Simulation summary

With vdW-DF2, we obtain for BaPbCoGe2 (space group I4mm) a near-Fermi-level density of states (DOS, window half-width ≈ 0.2 eV) of 0.749 states/eV per atom.
Calculations on nickel dioxide (space group Fm-3m) with r2SCAN+rVV10 yield a near-Fermi-level density of states (DOS, window half-width ≈ 0.2 eV) of 0.739 states/eV per atom, an avg. Fermi velocity v_F of 2.753 10⁵ m/s and a relative total energy (P-3m1 phase taken as zero) of 584.0 meV atom⁻¹.